Calculated properties

According to optB88-vdW//rev-vdW-DF2, the reaction NiCp2(g) + 25 O3(g) → Ni(s) + 10 CO2(g) + 25 O2(g) + 5 H2O(g) (remark: this method missed its lab check, putting depositions too far uphill) has an electronic reaction energy ΔE_r of -87.87 eV, a free energy change of the reaction at 200 °C, 1 bar of each gas of -96.92 eV, a free energy change of the reaction at 300 °C, 1 bar of each gas of -98.92 eV and a free energy change of the reaction at 400 °C, 1 bar of each gas of -100.86 eV.

At the r2SCAN meta-GGA level, an O atom (bonded to 1 In, 1 Ga and 1 Zn; 3.76 Å from the defect) at interstitial H (charge +1; as a hydroxyl; nearest metals Ga at 2.3 Å, In at 2.8 Å, Ga at 3.0 Å, Zn at 3.1 Å and Ga at 3.2 Å) in amorphous In-Ga-Zn oxide (In:Ga:Zn = 1:4:1) (remark: such values missed their lab check; a learned potential made the glass; includes a lasting rearrangement of the glass) shows a C_Q (e²qQ/h) of ¹⁷O of 5.26 MHz and a quadrupole asymmetry parameter η of 0.62.

According to r²SCAN with a full core hole, an O atom (neighbours Zn at 1.89 Å (which has 3 O), Ga at 1.90 Å (5 O), In at 2.12 Å (6 O)) in amorphous InGaZnO_x (In/Ga/Zn molar ratio 2/1/3) (defect-free, quenched sample 7, 1 eV broadening, energy scale calibrated to ZnO's measured peak) (remark: such values missed their lab check; a learned potential made the glass) has an E_onset (O K-edge, σ = 0.25 Mb) of 531.75 eV, a center of gravity of the O K-edge absorption from 528 to 548 eV of 538.52 eV, an O K-edge XANES peak energy (peak 1 of 4) of 533.1 eV, an O K-edge photoabsorption peak location (no. 2 of 4) of 536.3 eV, an energy position of peak 3 of 4 in the O K-edge absorption spectrum of 538.3 eV and a position of the 4th of 4 absorption peaks at the O K edge of 546.9 eV.

According to transition-state theory on HSE06-D3(BJ)//r²SCAN+rVV10, the reaction O-H* + SiH2Me2 → O-SiHMe2* + H2 (first ligand exchange) on hydroxylated monoclinic HfO2(-111), with 2.3 terminal OH and 2.3 bridging OH per nm² (1.31 nm² cell) (remark: r2SCAN+rVV10 missed its lab check on barriers; a higher saddle may lie on the way; other bonds change too) has a log10 of the reaction rate per free site (s⁻¹) from the gas phase at 1 Torr and 100 °C of 0.9, a log10 of the reaction rate per free site (s⁻¹) from the gas phase at 1 Torr and 200 °C of 0.9, a log10 of the reaction rate per free site (s⁻¹) from the gas phase at 1 Torr and 300 °C of 0.9, a log10 of the reaction rate per free site (s⁻¹) from the gas phase at 1 Torr and 400 °C of 1.0, a log10 k for the surface reaction of the adsorbed reactant (k in s⁻¹, 100 °C) of 2.0 and a log10 k for the surface reaction of the adsorbed reactant (k in s⁻¹, 200 °C) of 4.3.

At the PBEsol on rescaled r²SCAN geometries level, a pair of substitutional copper atoms on the Ru sublattice of AlRu (Pm-3m) (CsCl type structure, 108-site supercell) (remark: not checked against measurements) shows a maximum binding energy among the configurations examined (attraction positive) of 0.017 eV.

According to harmonic transition-state theory on optB88-vdW//rev-vdW-DF2, bond scission SiH3Cl* → SiH2Cl* + H* on Ru/Si-terminated CsCl-structure RuSi(110) bearing 6.2 coadsorbed CO per nm² (0.97 nm² cell) (remark: the same calculation in rev-vdW-DF2 missed its lab check on clean surfaces' barriers; it may split as it lands) has a log10 of the forward rate constant in s⁻¹ at 200 °C of 6.6, a log10 of the forward rate constant in s⁻¹ at 300 °C of 7.7 and a log10 of the forward rate constant in s⁻¹ at 400 °C of 8.5.

According to PBEsol on HSE06 geometries, a Li-on-Ga substitution (LiGa) in monoclinic Ga2O3 (charge +1, spin 3/2, on the Ga site with 4 O at a mean 1.84 Å, about Cs symmetry, nucleus: Ga with 6 O at 1.93 to 2.06 Å, 4.39 Å from the atom with the most spin, mean of 2 alike) (remark: the ground state is unsure) has a Voronoi spin population of the atom of -0.005 electrons.

At the HISS level, interstitial H in non-crystalline In-Nb oxide of metal ratio In:Nb = 5:1 (mean over sites) (remark: a learned potential made the glass; leaves out levels buried in the valence band, so may be too shallow) shows a position of the filled H Kohn–Sham state relative to the CBM at charge -1 of -3.18 eV.

At the RPBE-D3//r²SCAN+rVV10 level, CoCp2 adsorbed on Si(100)-(2×1), with one F on each dimer atom (coverage 0.85 per nm², intact) (remark: not checked against measurements; the gap nearly closes, so it's sensitive to the cell and method) shows a ΔE_ads (negative means binding) of -1.09 eV.

At the RPBE level, a single In adatom on Mo(211) (remark: the same calculation in r2SCAN+rVV10 missed its lab check on barriers) shows a surface migration energy by the hopping mechanism, easiest direction of 0.215 eV, an adatom migration barrier for hopping in the second most favorable direction of 1.029 eV and an E_exch, barrier for swapping with a top-layer atom of 1.539 eV.

According to r²SCAN-D4/SMD//B3LYP-D4 with no outer waters, the aqueous complexation of [V(H2O)6]³⁺ with the dianion C4H4O6²⁻ yielding [V(C4H4O6)(H2O)4]⁺ plus 2 H2O (ligand, in any protonation state: L-tartrate) (remark: the same calculation in ωB97M-V/SMD missed its lab check; the method's mean absolute error on like measurements is 10.1 log units) has a base-10 logarithm of the binding constant K at 25 °C of 23.9.

According to B3LYP-D4/C-PCM, the second transition state in the aqueous cleavage of the Si-N bond of Si(CH3)2(NH2)-NHSiH3 (a cluster model of SiCN) by H3PO4 with H3O⁺ (3 further explicit waters, etchant at 1 mol/L, its parts already together, associative path; at this point: H transfer) has a Si–N(leaving group) distance of 1.801 angstrom and an unsigned wavenumber of the imaginary mode of 354 1/cm.

According to r²SCAN on r²SCAN+rVV10 geometries, a Cl atom (bonded to Ta; Cl-Ta 2.37 Å) of intact adsorbed TaCl5 on bare Al(111) (coverage 0.91 per nm²) (remark: a charge-transfer final state, so the main line may lie higher) has a Bader charge of Cl with the core hole (hole charge included) of 0.01 e and a Bader electron gain ΔN of the adsorbate in response to core ionization (overestimates the transferred charge) of 1.07.

According to r²SCAN+rVV10, a gain peak (mostly the umbrella of CH3 bonded to C) in the infrared difference spectrum (after less before, reacting groups only, field normal to the surface, 20 cm-1 line width) of the step O-HfCl3* + iPrOH → O-HfCl2(OiPr)* + HCl (earlier: HfCl4 binds at O-H and loses Cl as HCl) on α-cristobalite SiO2(101) with 4.9 single silanols per nm² (1.6 nm² cell) (remark: such values missed their lab check in r2SCAN+rVV10; the product may have lower forms) has an ω_harm of 1381 1/cm.

According to r2SCAN meta-GGA, the Mg-vacancy pair (MgC–VC) in cubic diamond (C) (net spin 1 μB at charge +1 and 0 μB at charge 0) (remark: the spin is unsure; may be a broken-symmetry spin state; such energies were too low in their lab check) has a vertical emission energy for radiative electron capture at charge state +1 of 4.20 eV and a vertical valence-band-to-defect transition energy, initial charge +1 of 0.15 eV.

At the r²SCAN+rVV10 level, single Sc atom on free-standing ML 1T-ZrS2 with a top-bottom S vacancy pair at the shortest possible separation (remark: not checked against measurements; may not be converged; the empty opening is metastable; a trap on the path costs more to leave; the highest hop lies on one face, not in the crossing) shows a through-plane migration barrier across the sheet from the landing site of 1.07 eV.

At the r²SCAN+rVV10 level, the reaction Si-O + HBr → Si-Br + H-O of one molecule with one Si-O bond in amorphous SiO2 containing one OH for every six silicon atoms (simulated as Si36O75H6) (mean over 3 typical bonds) (remark: this method missed its lab check on reaction energies; the glass is a bond-switching model; at some sites the attacked bond doesn't fully break) shows a Δ_rE relative to the infinitely separated molecule and glass, negative if exoergic of 1.19 eV.

At the LAK on r²SCAN geometries level, an O atom (bonded to 1 In, 1 Ga and 1 Zn; 3.99 Å from the defect) at an O vacancy with one H 2.3 Å away (charge -1; as H on metal; the missing O was bonded to 1 In and 2 Ga; the metals nearest to the vacant site are Ga at 1.7 Å, In at 1.7 Å, Ga at 2.2 Å, Zn at 3.2 Å and In at 3.2 Å) in amorphous InGaZnO_x (In/Ga/Zn molar ratio 2/1/1) (remark: such values missed their lab check; a learned potential made the glass; it may ionize in a larger cell; metals trap two of the electrons, and in HSE06 such forms are almost never as stable as charge +1) shows a C_Q (e²qQ/h) of ¹⁷O of 4.60 MHz.

According to HSE06 hybrid DFT, the Au interstitial (Au_i) in trigonal Te (P3121) (with the pure elements as reservoirs) (remark: an unsure finite-size correction; a lower state may be missing; not checked against measurements) has an energy of defect formation with the Fermi level at the gap centre of 1.00 eV, a stable charge state q at midgap E_F of 1 e and an E_f(q = +1, E_F = E_VBM) of 0.70 eV.

According to PW6B95-D3(BJ)//ωB97X-D3(BJ), the product complex of the gas-phase abstraction Cu(P(CH3)3)(acac) + O → Cu(CH3C(O)CHC(CH2)O)(P(CH3)3) + OH (triplet; acac: acetylacetonate) (remark: not checked against measurements) has a ΔH_298 with respect to the isolated reactants of -232.3 kJ mol⁻¹.

At the r2SCAN meta-GGA level, heavily Tl-doped ZnO (P6₃mc) at a doping level of 5.9×10²⁰ cm⁻³ (1.39% of Zn replaced) (periodic array of neutral dopants, at the undoped r2SCAN lattice, no spin-orbit coupling) (remark: not checked against measurements; its carriers are neither clearly free nor bound) shows a VBM shift upon doping, with host-core alignment of -0.001 eV, a retained spectral weight at the valence band maximum (VBM) of 98 %, a Tl share of the VB edge of 0.1 % and a valence band edge spin splitting (minority minus majority) of 0.008 eV.

According to r2SCAN meta-GGA, ZnSe (F-43m) with Ga on 1.56% of the Zn sites (3.4×10²⁰ cm⁻³) (periodic array of neutral dopants, at the undoped r2SCAN lattice, no spin-orbit coupling) (remark: the same calculation in HSE06 missed its lab check) has a theoretical bandgap shift upon doping, measured between the host-like band edges of -0.083 eV.

According to RPBE, an isolated W adatom at the A step of stepped Zn(0001) (square microfacet) (remark: the same calculation in r2SCAN+rVV10 missed its lab check on barriers; the adatom is metastable, as it's lower once it enters or rearranges the surface; the adatom is partly embedded, or the surface buckles under it; probably depends on the cell's size) has a barrier to adatom hopping along the ascending step edge, on the lower terrace side of 1.161 eV.

According to r²SCAN+rVV10, the etch step SOCl2(g) → Cl (on 1 Zn) + SOCl (on 1 S) (SOCl2 breaking its S-Cl bond) on clean ZnS(110) in the B3 (zinc-blende) structure (1.22 nm² cell) (remark: the saddle may be that of another motion) has a Bader charge of the reacting Zn at the TS of 1.02 e and a Bader charge of the reacting Cl at the TS of -0.63 e.

According to ωB97M-V/C-PCM//B3LYP-D4, the reaction in water of the H2PO4⁻ anion with the silicon nitride model compound Si(NHSiH3)F2-NHSiH3 to break the Si–N bond (3 further explicit waters, etchant at 1 mol/L, associative path) (remark: this method missed its lab check) has a Gibbs free energy of the reactant complex relative to the separated reactants at 25 °C of 12.1 kJ mol⁻¹, a ΔG of TS1 for Si-O bond formation at 25 °C with respect to the separate reactants of 33.2 kJ mol⁻¹, a Gibbs free energy of the first intermediate (adduct) relative to the separated reactants at 25 °C of -5.4 kJ mol⁻¹, a TS2 free energy vs. free reactants (2 H transfers, 25 °C) of 29.0 kJ mol⁻¹, a G(INT2, adduct) − G(separated reactants) at 25 °C of -2.1 kJ mol⁻¹ and a relative Gibbs energy of TS3 (Si-N scission, 25 °C, separated reactants = 0) of 4.8 kJ mol⁻¹.

At the rev-vdW-DF2 level, Al(CH3)2* on Al-terminated Ni2Al3(10-11) shows a q_ads (Bader) of -0.39 e, a Δφ on adsorption at 1.21 nm² per adsorbate of 0.01 eV and an upper end of the adsorbate's harmonic vibrational spectrum of 3010 1/cm.

According to DFT (PBEsol), monoclinic HfO2 (P21/c) alloyed with La and V at 6.25% and 6.25% of the metal sites, respectively (stress-free, one quasi-random Hf28La2V2O64 cell) (remark: not checked against measurements) has an E − E_Pca2_1 of -38.6 meV per formula unit.

At the RPBE//rev-vdW-DF2 level, the reaction RhCp(CO)2* + O* → Rh(CO)2* + cyclo[CH(O)CHCHCHCH]* on Rh(211) precovered with 7.9 O per nm² (1.78 nm² cell) (remark: the layer rearranges into a higher form than its reference, and a lower one may exist; an adsorbate's ring lies on the surface, and has nearly left its metal) shows a reaction barrier referenced to the separately adsorbed reactants of 1.68 eV.

According to r²SCAN+rVV10//rev-vdW-DF2, the reaction MoBr4* + SiCl3* → MoBr3* + SiBrCl3* on the Si-terminated Mo5Si3(110) surface (remark: the same calculation in rev-vdW-DF2 missed its lab check; the path's real top is probably higher; only an estimate, as no saddle converged) has a reaction barrier referenced to the separately adsorbed reactants of 1.02 eV.

At the DD-PBE0 on HSE06 geometries level, a Hg-on-Sn substitution (HgSn) in rutile SnO2 (P42/mnm) (charge 0, spin 1, about D2h symmetry, nucleus: Sn with 6 O at 2.04 to 2.07 Å, 3.75 Å from the atom with the most spin, mean of 4 alike) shows a Voronoi spin population of the atom of 0.000 electrons.

According to DFT-LDA, monoclinic HfO2 (P21/c) alloyed with Ba and W at 3.12% and 3.12% of the metal sites, respectively (stress-free, one quasi-random Hf30BaWO64 cell) (remark: not checked against measurements) has an E − E_Pca2_1 of -38.0 meV per formula unit.

At the rev-vdW-DF2 level, the reaction Zr(CH3CH(CH2)CH3)Cp2Cl* + H* → ZrCp2Cl* + CH3CH(CH3)CH3* on Al-terminated D023-ZrAl3(110) (remark: this method puts whole depositions too far uphill) shows a reaction energy with each species adsorbed separately of -0.96 eV.